First-principles data

Formula, Space group, Functional, Elastic stiffness coefficient c44 [GPa], Voigt-Reuss-Hill Poisson ratio ν_VRH, Aggregate compressional wave velocity V_P [km s⁻¹], Polycrystalline transverse sound velocity [km s⁻¹], Debye temperature from elastic wave velocities [K]
TlAlPAs, P3m1, PET-OMAD-S (machine-learned potential), 23.44, 0.296, 4.172, 2.247, 255.7